Simulation summary

HfO2:Al,Gd (antipolar Pbca, Al = 6.25% of cations, Gd = 6.25% of cations, compensating V_O = 3.12% of O sites), σ = 0, single SQS configuration, Hf28Al2Gd2O62
functional: r²SCAN+rVV10
average Bader charge of Al: 2.60 e
average Bader charge of Hf: 2.72 e
average Bader charge of Gd: 2.21 e
average Bader charge of O: -1.38 e

rs-Al0.75Sc0.25N doped with 2.08 cation% Ca and 2.08 anion% O, σ = 0, single SQS configuration, Al35Sc12CaN47O
functional: r²SCAN+rVV10
average Bader charge of Al: 2.53 e
average Bader charge of Sc: 1.90 e
average Bader charge of Ca: 1.38 e
average Bader charge of N: -2.36 e
average Bader charge of O: -1.55 e

wurtzite AlN with 33.3% Y on the cation sublattice, (0001) epitaxial film, -3% biaxial strain, alloy modeled by one Al32Y16N48 SQS
functional: r²SCAN+rVV10
average Bader charge of Al: 2.48 e

AlN:Ca,Ge (16.7 and 16.7 cat%, respectively), layered hexagonal structure with the layers fixed flat, σ = 0, single SQS configuration, Al32Ca8Ge8N48
functional: r²SCAN+rVV10
average Bader charge of Al: 2.50 e
average Bader charge of Ca: 1.40 e
average Bader charge of Ge: 2.05 e
average Bader charge of N: -2.25 e

B1-phase Al0.67Sc0.33N with Ca occupying 4.17% and Hf occupying 4.17% of cation sites, σ = 0, single SQS configuration, Al28Sc16Hf2Ca2N48
functional: r²SCAN+rVV10
average Bader charge of Al: 2.52 e
average Bader charge of Sc: 1.89 e
average Bader charge of Ca: 1.36 e
average Bader charge of Hf: 2.41 e
average Bader charge of N: -2.25 e

AlN:Zn,Zr (16.7 and 16.7 cat%, respectively), layered hexagonal structure with the layers fixed flat, Al32Zn8Zr8N48 SQS supercell, one configuration, coherent with wurtzite (0001) at -2% biaxial strain
functional: r²SCAN+rVV10
average Bader charge of Al: 2.51 e
average Bader charge of Zn: 1.08 e
average Bader charge of Zr: 2.29 e
average Bader charge of N: -2.24 e

ZrO2 + 12.5 at.% Al + 6.25 at.% Mo (cation basis), orthorhombic Pbca, antipolar, σ = 0, single SQS configuration, Zr26Al4Mo2O64
functional: r²SCAN+rVV10
average Bader charge of Al: 2.59 e
average Bader charge of Zr: 2.69 e
average Bader charge of Mo: 2.83 e
average Bader charge of O: -1.34 e

wurtzite AlN with Fe on 8.33% of the cation sites, stress-free, one quasi-random Al44Fe4N48 cell
functional: r²SCAN+rVV10
average Bader charge of Al: 2.50 e
average Bader charge of Fe: 1.53 e
average Bader charge of N: -2.42 e

wz-AlN alloyed with As at an anion fraction of 2.08%, unstrained Al48N47As supercell
functional: r²SCAN+rVV10
average Bader charge of Al: 2.50 e
average Bader charge of N: -2.50 e
average Bader charge of As: -2.31 e